compound & symmetry & system & method & remark & ΔE_sub [eV] \\
\hline
rhombohedral perovskite potassium niobium oxide & - & Rb replacing K, 1 out of 7 & r2SCAN meta-GGA & - & 0.41 \\
Hf3CN2 & P4/mmm, tetragonal & Hf-site Sn (SnHf) (next to 2 C and 4 N), 1 in 24 & SevenNet-l3i5 (machine-learned potential) & - & 5.58 \\
ReUB3 & P6_3/mmc, hexagonal & U-site Zr (ZrU), 1 in 12 & HSE06 hybrid DFT & doubtful: it includes the strain energy of another functional's geometry & -0.10 \\
ZnIr2Se4 & I41/amd & Sb substituting for Se, 1 in 16 & OFR2 & - & 1.09 \\